DFT-r2SCAN run on Sr4ZrN4 (P-1), no spin finished: density = 4.65 g/cm³, cohesive energy = 4.69 eV/atom
r2SCAN+rVV10 run on In2CuSi2N5 (P2_1) finished: density = 5.99 g/cm³, energy above competing phases = 71 meV/atom, cohesive energy = 4.92 eV/atom